Simulation summary

Within r²SCAN with half a core hole, an O atom (neighbours Zn at 1.90 Å (which has 5 O), In at 2.04 Å (5 O), In at 2.19 Å (6 O)) in amorphous InGaZnO4 (defect-free, quenched sample 2, 1 eV broadening, energy scale calibrated to ZnO's measured peak) (remark: such values missed their lab check; a learned potential made the glass) is found to have an onset of the O K-edge absorption (where the cross-section reaches 0.25 Mb) of 530.98 eV, a centroid of the O K-edge absorption (over 528 to 548 eV) of 538.51 eV, a peak energy of the O K-edge absorption (1st of 3 peaks) of 533.3 eV, a peak energy of the O K-edge absorption (2nd of 3 peaks) of 537.0 eV and a peak energy of the O K-edge absorption (3rd of 3 peaks) of 539.3 eV.